First-principles data

| Crystal | Case | Functional | Remark | Log10 of the reaction probability per collision from the gas (300 °C, if the layer doesn't block it) |
|---|---|---|---|---|
| diene decoordination Ru(dmbd)(CO)3* → Ru(CO)3* + dmbd* on NH-covered Ru(0001) (7.5 nm⁻²) | 1.59 nm² cell, dmbd: 2,3-dimethylbutadiene | harmonic transition-state theory on rev-vdW-DF2 | this method missed its lab check on clean surfaces' barriers; the layer has a lower arrangement that the search missed; a lower path may have been missed; only an estimate, as no saddle converged; may be too fast, as any rise to the separated fragments isn't counted | 0.0 |